[r²SCAN] monoclinic La3YO6 [No. 6]: lattice constant a = 6.046 Å, lattice constant b = 3.878 Å, lattice constant c = 6.692 Å, density = 6.366 g/cm³, mean distance to the nearest neighbour = 2.346 Å, β of the conventional cell = 90.22 °